DFT results

Formula & Case & Theory & Remark & Isotropic hyperfine parameter a for ²⁷Al [MHz] & ²⁷Al anisotropic hyperfine constant b (A∥ = a + 2b) [MHz] \\
\hline
aluminum nitride & pair made of the N vacancy and a Zn atom occupying an Al lattice site (V_N–Zn_Al), charge +1, spin 1/2, about Cs symmetry, nucleus: Al with 4 N at 1.87 to 1.92 Å, 2.99 Å from the atom with the most spin, mean of 2 alike & HSE06 & rough, as it's sensitive to the k-mesh; the isotropic part lacks core polarization & 10.5 & 0.67 \\